CsTbSiS4 (P2_12_12_1, no. 19) by r²SCAN => powder d_eff 0.61 pm/V, largest nonlinear optical coefficient d with fundamental and second harmonic polarised in the same direction 0.83 pm/V, nonlinear optical Miller delta δM 0.016 pm/V
CaMg2BiP (P3m1, no. 156) by r²SCAN => powder d_eff 29.9 pm/V, largest nonlinear optical coefficient d with fundamental and second harmonic polarised in the same direction 39.7 pm/V, nonlinear optical Miller delta δM 0.061 pm/V
BaSO4 (Pnma) by r²SCAN => powder d_eff 0.00 pm/V, largest nonlinear optical coefficient d with fundamental and second harmonic polarised in the same direction 0.00 pm/V
C4H8ClLiO2 (P2_12_12_1, no. 19) by r²SCAN => powder d_eff 0.02 pm/V, largest nonlinear optical coefficient d with fundamental and second harmonic polarised in the same direction 0.03 pm/V, nonlinear optical Miller delta δM 0.009 pm/V
AgGaTeSe (I212121) by r²SCAN => powder d_eff 69.7 pm/V, largest nonlinear optical coefficient d with fundamental and second harmonic polarised in the same direction 95.2 pm/V, nonlinear optical Miller delta δM 0.146 pm/V
InPS4 (I-4) by r²SCAN => powder d_eff 23.9 pm/V, largest nonlinear optical coefficient d with fundamental and second harmonic polarised in the same direction 32.7 pm/V, nonlinear optical Miller delta δM 0.344 pm/V
WSe2 (P63mc) by r²SCAN => powder d_eff 3.17 pm/V, largest nonlinear optical coefficient d with fundamental and second harmonic polarised in the same direction 5.69 pm/V, nonlinear optical Miller delta δM 0.003 pm/V
NaNd3GeS7 (P63) by r²SCAN => powder d_eff 3.14 pm/V, largest nonlinear optical coefficient d with fundamental and second harmonic polarised in the same direction 3.62 pm/V, nonlinear optical Miller delta δM 0.019 pm/V